Simulation summary

* lanthanum interstitial in amorphous SiO2, net charge +1, Fermi energy at midgap, cell average over ground-state sites: DD-PBE0 on r²SCAN geometries (remark: not checked against measurements; a learned potential made the glass) solution energy relative to an isolated La atom -5.66 eV
* Cu (space group No. 225), F trapped at a vacancy, F coordinated by 12 Cu, vacancy formation energy included, F referenced to gas-phase F2: r²SCAN (remark: not checked against measurements; it has a very soft mode at the vacancy, so its vibrations are rough) solution energy E_sol including zero-point energy -0.75 eV
* Ti2N (space group P42/mnm), interstitial Ni: RPBE on r²SCAN geometries (remark: not checked against measurements) solution energy of Ni relative to bulk Ni 2.48 eV
* NiSi (space group No. 62), point defect Pt_i: r²SCAN (remark: not checked against measurements; it pushes an atom of Ni off its site) solution energy of Pt relative to bulk Pt 0.42 eV
* Ta2N (space group P-31m), Ru on N's site, the lowest of the inequivalent sites, rich limits set by the pure elements or spontaneous vacancies, ignoring other compounds: RPBE on r²SCAN geometries (remark: not checked against measurements) defect formation energy of dissolved Ru, Ta-rich chemical potentials, bulk Ru reference 4.14 eV, defect formation energy of dissolved Ru, N-rich chemical potentials, bulk Ru reference 6.49 eV
* Al3Sc (space group No. 221), point defect Cu_Sc: RPBE on r²SCAN geometries (remark: not checked against measurements) solution energy of Cu relative to bulk Cu and bulk Sc 2.33 eV
* a-SiO2 with one OH per six Si and one extra Cu atom, net charge +1, Fermi energy at midgap, cell average over ground-state sites: r²SCAN+rVV10 on r²SCAN geometries (remark: not checked against measurements; the glass is a bond-switching model) solution energy relative to bulk Cu 1.52 eV, solution energy relative to an isolated Cu atom -2.61 eV
* ZrB2 (space group No. 191), point defect W_i: RPBE on r²SCAN geometries (remark: not checked against measurements; may not be converged with the cell's size; it pushes an atom of B off its site) solution energy of W relative to bulk W 12.19 eV
* TiAl3 (space group No. 139), point defect Sn_Ti, rich limits from the elemental reference phases or the onset of spontaneous vacancy formation, neglecting secondary compound phases: RPBE on r²SCAN geometries (remark: not checked against measurements) defect formation energy of dissolved Sn, Ti-rich chemical potentials, bulk Sn reference 3.03 eV, defect formation energy of dissolved Sn, Al-rich chemical potentials, bulk Sn reference 1.48 eV
* an extra Ca atom in hydrogenated amorphous silicon carbonitride (SiCN:H) with 39% H, charge +2, Fermi level at mid-gap, mean over cells' lowest sites: HSE06 on r²SCAN geometries (remark: not checked against measurements; the glass is a bond-switching model; the glass settled further in some cells) solution energy relative to an isolated Ca atom -1.75 eV
* interstitial Cu atom in a-SiOₓ (x = 1.5), net charge -1, Fermi energy at midgap, cell average over ground-state sites: r²SCAN+rVV10 on r²SCAN geometries (remark: not checked against measurements; the glass is a bond-switching model; the glass settled further in some cells) solution energy relative to bulk Cu 2.81 eV, solution energy relative to an isolated Cu atom -1.32 eV
* Mo (space group No. 229), point defect O_i, lowest-energy site, O coordinated by 6 Mo, relative to gas-phase O2: r²SCAN (remark: this method missed its lab check on heats of solution) energy of solution ΔE_sol (ZPE not included) -0.22 eV, solution energy E_sol including zero-point energy -0.21 eV
* platinum interstitial in amorphous Ta36Si14N50, seeded in the largest open-volume sites and relaxed, site-averaged: PBEsol on r²SCAN geometries (remark: not checked against measurements; a learned potential made the glass; the glass settled further at some sites) solution energy relative to bulk Pt 0.10 eV
* amorphous phase of Ga2O3, one He atom, lowest-energy site in one cell, centered 2.72 Å from the nearest atom of the pristine glass, shortest contact He–O 2.76 Å: rev-vdW-DF2 on r²SCAN+rVV10 geometries (remark: not checked against measurements; a learned potential made the glass) solution energy (relative to the free gas, negative if bound) 0.02 eV
* amorphous sp²-bonded BN, one Cl2 molecule, at one cell's lowest site, centred 2.63 Å from the nearest atom of the undisturbed glass, closest contact Cl to N 2.40 Å: PBE0-D3(BJ) on r²SCAN+rVV10 geometries (remark: not checked against measurements; the glass is a bond-switching model; for the intact gas, which may also react with the glass) solution energy (relative to the free gas, negative if bound) 0.61 eV
* gallium interstitial in amorphous SiO2, net charge +1, Fermi energy at midgap, cell average over ground-state sites: PBEsol on r²SCAN geometries (remark: not checked against measurements; a learned potential made the glass) solution energy relative to bulk Ga 0.98 eV, solution energy relative to an isolated Ga atom -2.09 eV